Calculated properties

TM gives HfPdCuSi<sub>2</sub> (#119) a N(E) within ~0.2 eV of E<sub>F</sub> of 0.271 states/eV per atom.

LDA gives FeB (#187) (+1.5% biaxial strain in the (11-20) plane) a N(E) within ~0.2 eV of E<sub>F</sub> of 0.443 states/eV per atom, an average Fermi velocity of 3.608 10⁵ m/s, an E<sub>strained</sub> − E<sub>unstrained</sub> of 7.100 meV/atom and a mean in-plane normal stress in the tension-positive convention of 9.716 GPa.

r2SCAN predicts that CuGePTe (R3m) has a N(E) within ~0.2 eV of E<sub>F</sub> of 0.289 states/eV per atom and an average Fermi velocity of 4.400 10⁵ m/s.

r2SCAN gives Ru<sub>4</sub>Zn<sub>2</sub>AlGe (#123) a N(E) within ~0.2 eV of E<sub>F</sub> of 1.002 states/eV per atom.